LAK on r²SCAN geometries gives an O atom (bonded to 1 In, 1 Ga and 1 Zn; 3.25 Å from the defect) at interstitial H (charge +1; as a hydroxyl; nearest metals Zn at 2.5 Å, Ga at 2.7 Å, In at 2.8 Å, Zn at 2.9 Å and Zn at 3.0 Å) in amorphous InGaZnO4 of low density (5.53 g/cm³) (remark: such values missed their lab check; a learned potential made the glass; the sign means little, as η is near 1) a ¹⁷O quadrupole coupling C_Q (eQV_zz/h) of -4.28 MHz.